Computed values

Q: What does B3LYP-D4/C-PCM with 12 explicit outer waters give for the aqueous [Zr(C4H5NO4)(OH)2(H2O)2] complex (pentagonal bipyramidal, singlet, ligand bound by 1 amine N and 2 carboxyl O; ligand, in any protonation state: L-aspartate)?
A: The average bond distance between Zr and the carboxyl O of the ligand is 2.165 angstrom, the Zr–N(ligand amine) distance (mean) is 2.369 angstrom, the mean Zr–O(hydroxido) bond length is 2.047 angstrom, the average Zr–OH₂ bond length is 2.295 angstrom, the number of H-bonds donated to outer-shell waters is 5 and the number of solute–outer water hydrogen bonds with the solute as acceptor is 5.